r²SCAN run on interface between Cu and AlGaN2(000-1) finished: interface energy = 2.35 J/m²
r²SCAN with hybrid band edges run on amorphous Si0.9Sr0.1O1.9 on top of GaN (remark: a learned potential made the glass) finished: hole barrier = 1.366 eV
HSE06 with spin–orbit coupling run on InAlSb (In content 81.25%)/InSb heterostructure, coherently strained to (001)-oriented In0.8125Al0.1875Sb finished: electron barrier from the first layer into the second = -0.205 eV, hole barrier from the first layer into the second = -0.121 eV, calculated first layer's gap = 0.423 eV, calculated second layer's gap = 0.098 eV
r²SCAN with HSE06 band edges run on interface between TaV2 and CdS(000-1) (remark: this method failed its lab check) finished: electron barrier = 0.28 eV, hole barrier = 1.88 eV
r²SCAN+rVV10 run on Na(110) on top of YB6(111) (calcium hexaboride type) finished: work of separation = 0.82 J/m², work of adhesion (at most twice the metal's surface energy) = 0.53 J/m², contact angle = 0 degrees, spacing = 2.29 Å
r²SCAN+rVV10 with HSE06 band edges run on Ge(110)/AlP(110) junction finished: valence offset (film less substrate) = 1.96 eV
HSE06 with spin–orbit coupling run on GaAs/GaAsSb (Sb content 12.5%) heterostructure, coherently strained to (001)-oriented GaAs0.625Sb0.375 finished: electron barrier from the first layer into the second = -0.030 eV, hole barrier from the first layer into the second = -0.092 eV, calculated first layer's gap = 0.856 eV, calculated second layer's gap = 0.734 eV
HSE06 with spin–orbit coupling run on InAsP (P content 56.25%)/In0.6875Ga0.3125As0.5P0.5 heterostructure, coherently strained to (001)-oriented InP finished: electron barrier from the first layer into the second = 0.038 eV, hole barrier from the first layer into the second = 0.011 eV, calculated first layer's gap = 0.896 eV, calculated second layer's gap = 0.945 eV